First-principles data

formula	space group	system	theory	result
Ge2 La1 Mg1	P4/mmm	-	DFT (LDA)	mean density of states in a window of roughly ±0.2 eV centred on E_F 0.498 states/eV per atom; Fermi velocity averaged over the Fermi surface 6.855 10⁵ m/s
Cu6 Ge1 Zn1	P-6m2	-	DFT (LDA)	mean density of states in a window of roughly ±0.2 eV centred on E_F 0.287 states/eV per atom
Au2 Ba1 La1 Sn2	P-3m1	+0.5% [0001] uniaxial strain	DFT-r2SCAN	mean density of states in a window of roughly ±0.2 eV centred on E_F 0.613 states/eV per atom; strain energy 0.158 meV/atom; tension-positive uniaxial stress 0.191 GPa
C1 Si3	Imm2	-4.5% (001) biaxial strain, out-of-plane dimension fixed	DFT-HSE06	mean density of states in a window of roughly ±0.2 eV centred on E_F 0.127 states/eV per atom; strain energy 57.51 meV/atom; avg. in-plane stress (+ = tension) -13.81 GPa
Au2 Sb1 Te1	P-6m2	-	DFT-PBEsol	mean density of states in a window of roughly ±0.2 eV centred on E_F 0.423 states/eV per atom; directionally averaged bare plasma frequency 7.100 eV; ω_p (basal plane) 6.990 eV; Drude plasma energy ħω_p along the c axis 7.315 eV; mean ρ_0 × λ over crystal directions 10.91 10⁻¹⁶ Ω m²; resistivity–mean free path product in the basal plane 11.13 10⁻¹⁶ Ω m²
Hf1 Sn2	Cmcm	-	r²SCAN+rVV10	mean density of states in a window of roughly ±0.2 eV centred on E_F 0.324 states/eV per atom
Hf1 Pt2	I4/mmm	-	DFT-r2SCAN	mean density of states in a window of roughly ±0.2 eV centred on E_F 0.501 states/eV per atom; Fermi velocity averaged over the Fermi surface 4.675 10⁵ m/s
CaGeO	P4/nmm	-	DFT-PBEsol	mean density of states in a window of roughly ±0.2 eV centred on E_F 0.213 states/eV per atom; directionally averaged bare plasma frequency 6.512 eV; ω_p (basal plane) 7.942 eV; Drude plasma energy ħω_p along the c axis 1.037 eV; mean ρ_0 × λ over crystal directions 13.27 10⁻¹⁶ Ω m²; resistivity–mean free path product in the basal plane 8.948 10⁻¹⁶ Ω m²
Hg3Sb2I2	P-1	-	HSE06+D3(BJ)	mean density of states in a window of roughly ±0.2 eV centred on E_F 0.076 states/eV per atom
Al3 Rh2 Ti1	P4/mmm	-	r²SCAN+rVV10	mean density of states in a window of roughly ±0.2 eV centred on E_F 0.380 states/eV per atom
Au2 Sr1 Y1 Zn2	P-3m1	-	DFT (LDA)	mean density of states in a window of roughly ±0.2 eV centred on E_F 0.639 states/eV per atom
HfTiN2	Pmma	on the lattice of HfMoN2	DFT-HSE06	mean density of states in a window of roughly ±0.2 eV centred on E_F 0.303 states/eV per atom